According to r2SCAN, MgZnHfO4 (No. 74) (at 600 K) has a cubic forces at classical thermal displacements percent of harmonic of 24, a four phonon percent of heat carrying phonons scattering of 9 and a tunnelling percent of conductivity of 10.